Calculated properties

PW91 run on Hf2 O6 Sn1 (P3̄m1, no. 164) finished: directional harmonic mean hole mass ⟨1/m_h*⟩⁻¹ = 0.985 m0
r²SCAN run on BaFe2ZrO6 (P4/mmm) finished: net magnetic moment μ = 0.79 μB per atom
DFT-LDA run on ordered Cd₀.₅Hg₀.₅Se (P4̄m2, no. 115) finished: c44 = 23.23 GPa, Poisson's ratio (Hill) = 0.377, longitudinal acoustic velocity (polycrystalline average) = 3.329 km/s, v_t (polycrystal) = 1.478 km/s, elastic Debye temperature θ_D = 164.5 K
r²SCAN run on Mo1 Ru3 Si3 Ta2 (Amm2, no. 38) finished: cell parameter a = 3.755 Å, length of lattice vector b = 10.77 Å, cell length c = 6.407 Å, mass per unit volume = 10.83 g/cm^3, ⟨d_NN⟩ = 2.494 Å
DFT-LDA run on Ga1 S1, atomically thin sheet, under an in-plane biaxial strain of +2.4% finished: ionization energy = 6.17 eV
PBE+D3(BJ) run on S2 Ti1 (P6₃/mmc, no. 194) finished: mass per unit volume = 3.385 g/cm^3, ⟨d_NN⟩ = 2.426 Å, cell parameter a = 3.305 Å, cell length c = 11.61 Å, shortest Ti–X distance (X any atom) = 2.426 Å [expt.: S2 Ti1 (P-3m1): density 3.22 g/cm³ (293 K)]
rev-vdW-DF2 run on Re1 Te2 (R3m, no. 160), under 1.5 GPa pressure finished: cell parameter a = 3.681 Å, cell length c = 19.22 Å, mass per unit volume = 9.752 g/cm^3, ⟨d_NN⟩ = 2.694 Å, shortest bond length from Re to its first coordination sphere = 2.694 Å, maximum first-shell bond length around rhenium = 2.695 Å [expt.: Re1 Te2 (orthorhombic, Pbca) at ambient pressure: density 9.712 g/cm³ (X-ray density)]
PET-OMat-S (machine-learned potential) run on As1 Br3 Cu1 Rb4 (P6̄m2, no. 187) finished: cell volume per atom = 43.8 Å³/atom
GGA-PBE run on Cu1 Ni2 Sn1 (P6̄m2, no. 187) finished: formation energy from the elements = 0.24 eV per atom
PET-OMat-S (machine-learned potential) run on Ag1 Co2 Cu2 (R3m, no. 160) finished: G_VRH = 51.15 GPa, VRH Young's modulus = 137.0 GPa, c11 = 245.2 GPa, c12 = 121.0 GPa, c13 = 79.17 GPa, c33 = 234.3 GPa
PET-OMAD-S (machine-learned potential) run on Mo2 N3 W1 (Cmc2₁, no. 36), ε_biax = +0.75% in the (001) plane finished: strain energy = 2.012 meV/atom, average in-plane stress (σ_xx + σ_yy)/2 (tensile > 0) = 4.331 GPa
r²SCAN run on Ga1 Mg2 Pt1 (F4̄3m, no. 216) finished: cell volume per atom = 16.0 Å³/atom
GGA-PBE run on cubic perovskite LaAlO₃ finished: computed direct gap E_g,dir = 3.656 eV [expt.: LaAlO3 (perovskite, R-3c): band gap 5.6 eV]
GGA-PBEsol run on Na6SbBi (P-6m2), -1% uniaxial strain along [0001] finished: lowest ω_opt(Γ) (< 0 if imaginary) = 39.22 cm⁻¹
MACE-MPA-0 (machine-learned potential) run on C1 Si2 (P3m1, no. 156) finished: formation energy from the elements = 0.20 eV per atom
GGA-PBEsol run on In2Ga2P3Sb (Cmm2), Ima2 order finished: cell volume per atom = 24.7 Å³/atom